Simulation summary

1. indium gallium aluminum arsenide InGa₅Al₂As₈ [C2, monoclinic], 3 GPa: hybrid DFT (HSE06) calculated band gap 1.66 eV
2. C₂H₆Hg₂O₆Te₂ [C2/c, monoclinic], 6 GPa: DD-RSH-CAM calculated E_g^dir 3.545 eV
3. chromium silver selenide Cr₆AgSe₈ [R3̄, rhombohedral]: DFT (r2SCAN) N(E) within ~0.4 eV of E_F 0.566 states/eV per atom
4. InTi2C [R-3m]: DFT (r2SCAN) atomic volume 15.1 Å³ per atom